Measurements on SrO (Fm-3m) find a cohesive energy of 1002 kJ/mol, or 5.193 eV per atom (atomization energy of the solid, per formula unit). With AFQMC, we obtain for strontium oxide (SrO) (space group P63/mmc) (input structure: wurtzite (B4)) a cohesive energy of 5.095 eV/atom. With r2SCAN+SOC, we obtain for AuSnIn2 intermetallic (space group Pm) (remark: doubtful: it includes the strain energy of another functional's geometry) an enthalpy of formation of -0.1 eV/atom. Calculations on MgCd4S2Te3 (space group R3m) with GGA-PBEsol (remark: without LO-TO splitting) yield a maximum zone-center phonon frequency (no LO-TO splitting) of 359 1/cm. With GGA-PBEsol, we obtain for V2Pd (space group P4/nmm) (at 2 GPa) a minimum optical phonon frequency ω_min at the Γ point (imaginary modes negative) of 90.61 1/cm. With DD-RSH-CAM, we obtain for Ge2ZrTiO8 (space group Cmm2) (lattice fixed to that of Hf2ZrTiO8) a computed lowest direct bandgap of 4.462 eV. With GGA-PBEsol, we obtain for the radium aluminum indium telluride RaAlInTe4 (space group I222) (+1.2% [100] uniaxial strain) a minimum optical phonon frequency ω_min at the Γ point (imaginary modes negative) of 22.37 1/cm. Calculations on NiAs-type magnesium selenide with r²SCAN yield a minimum optical phonon frequency ω_min at the Γ point (imaginary modes negative) of 125.5 1/cm, an isotropic average of the lattice thermal conductivity tensor at 300 K of 4.942 W/(m·K), an in-plane (⊥ c) lattice thermal conductivity at 300 K of 4.341 W/(m·K), a c-axis phonon thermal conductivity κph at T = 300 K of 6.144 W/(m·K) and an average κL at 300 K (isotopically pure) of 5.110 W/(m·K). With HSE, we obtain for Ag4ICl3 (space group Pm-3m) a computed electronic band gap of 1.9 eV. With r²SCAN, we obtain for the yttrium aluminum telluride YAlTe2 (space group Pm) (remark: doubtful: this method may have relaxed the cell to another structure than the given one) a minimum optical phonon frequency ω_min at the Γ point (imaginary modes negative) of 74.59 1/cm. With GGA-PBEsol, we obtain for Hf3TiPd2 (space group P4mm) a minimum optical phonon frequency ω_min at the Γ point (imaginary modes negative) of 66.24 1/cm. With r²SCAN, we obtain for Rb2InScS4 (space group P2/m) a mass per unit volume of 3.817 g/cm3, a mean nearest-neighbour (NN) spacing of 2.797 Å, an a-axis lattice constant of 6.783 Å, a lattice parameter b of 3.876 Å, a unit cell dimension c of 7.934 Å and a lattice parameter β (conventional cell) of 106.8 degrees. Calculations on Sn2GeSi (space group Pmm2) with SCAN (remark: doubtful: it includes the strain energy of another functional's geometry) yield an enthalpy of formation of 0.1 eV/atom. Calculations on Cs4RbCuO2Te (space group P4/mmm) (shear strain of +1.12% between the [110] and [001] directions) with r²SCAN (remark: without LO-TO splitting) yield a maximum zone-center phonon frequency (no LO-TO splitting) of 609 1/cm. With GGA-PBEsol, we obtain for ZrNi2Zn3 intermetallic (space group P6/mmm) an electrical resistivity at 300 K of 29 micro-ohm cm. Calculations on C15 NbCr2 (space group Fd-3m) (-2.4% [110] uniaxial strain) with GGA-PBEsol yield a DOS near EF (about ±0.2 eV) of 1.130 states/eV per atom, an E_strain of 4.717 meV atom⁻¹ and a tension-positive uniaxial stress of -4.695 GPa. Calculations on Y4Rh3Pd intermetallic (space group P4/mmm) with PBEsol+SOC yield a DOS near EF (about ±0.2 eV) of 0.537 states/eV per atom. With HISS, we obtain for Fe2Zn2OSe3 (space group C222) a mean atomic volume of 20 Å³/atom. Calculations on SnPbSeTe (space group C2) with r²SCAN yield a computed electronic band gap of 0.2 eV. Calculations on L10 MnNi (space group P4/mmm) with HSE yield a DOS near EF (about ±0.2 eV) of 0.125 states/eV per atom, a spin polarization P close to the Fermi level of 100 % and a maximum atom-resolved spin moment of 4.072 μB. Calculations on LaY4Si2O12 (space group C2/m) with SevenNet-0 (machine-learned potential) yield a modulus of rigidity (Hill average) of 64.69 GPa, a Young's modulus (Voigt–Reuss–Hill average) of 170.3 GPa, a largest normal-mode wavenumber at the simulation cell's Brillouin-zone center of 679.4 1/cm, an isotropic Poisson ratio (VRH) of 0.316, a polycrystalline P-wave velocity of 6.922 km/s and an isotropic aggregate VS of 3.589 km/s. Calculations on the strontium titanium tin oxide Sr3Ti2SnO9 (space group P-3m1) with CAM-B3LYP yield a computed electronic band gap of 7.3 eV. With r²SCAN, we obtain for the yttrium ruthenium phosphide YRu2P2 (space group I4/mmm) a ρab (phonon-limited, 300 K) of 31.46 micro-ohm cm, a c-axis ρe-ph at 300 K of 13.06 micro-ohm cm, a total EPC strength λ of 0.416 and an electron mean free path (EMFP) at 300 K of 8.592 nm. With LDA, we obtain for L21 FeCo2Ga (+0.75% [111] uniaxial strain) a DOS near EF (about ±0.2 eV) of 0.361 states/eV per atom, an average Fermi velocity of 4.996 10⁵ m/s, a spin polarization P close to the Fermi level of 27.59 % and a maximum atom-resolved spin moment of 2.662 μB. Calculations on the yttrium tantalum arsenide YTaAs (space group I4/mmm) (biaxially strained by +0.75% in the (001) plane) with HSE yield an E_strain of 2.127 meV atom⁻¹ and a mean in-plane normal stress in the tension-positive convention of 2.051 GPa. With GGA-PBEsol, we obtain for Pt3AuAl8 (space group Pm-3m) (remark: doubtful) a ΔE_mix vs. Fm-3m AuAl2 and Fm-3m PtAl2 of -2.620 meV atom⁻¹. Calculations on the cesium lithium zinc telluride CsLiZnTe2 (space group I-4m2) with PET-OMAD-S (machine-learned potential) yield an elastic modulus C44 of 14.39 GPa, an isotropic Poisson ratio (VRH) of 0.225, a polycrystalline P-wave velocity of 2.814 km/s, an isotropic aggregate VS of 1.677 km/s and a θD from the mean sound velocity of 177.9 K. Calculations on Zn2Al2Se3Te2 (space group P-3m1) with rVV10 yield an enthalpy of formation of -0.5 eV/atom. With r2SCAN+D3(BJ), we obtain for SnPt2Se6 (space group P-3m1) an a-axis lattice constant of 3.756 Å, a unit cell dimension c of 16.79 Å, a mass per unit volume of 7.959 g/cm3, a mean nearest-neighbour (NN) spacing of 2.576 Å, a minimum distance from Se to its nearest neighbors of 2.515 Å and a maximum first-shell bond length around selenium of 2.694 Å. With r²SCAN, we obtain for W3Ag intermetallic (space group Pm-3m) a DOS near EF (about ±0.2 eV) of 0.505 states/eV per atom, an average Fermi velocity of 6.771 10⁵ m/s, a Drude ħω_p (rms average over x, y and z) of 6.408 eV and a ⟨ρλ⟩ (orientational average) of 8.714 10⁻¹⁶ Ω m². With r²SCAN, we obtain for Ti3Ir2PdAl3 intermetallic (space group P-62m) a computed electronic band gap of 0.0 eV. With r²SCAN, we obtain for Ta2GeC (space group R3m) (remark: without LO-TO splitting) a maximum zone-center phonon frequency (no LO-TO splitting) of 621 1/cm. With optB86b-vdW, we obtain for SnGeAs2 (space group I-42d) a DOS near EF (about ±0.2 eV) of 0.289 states/eV per atom.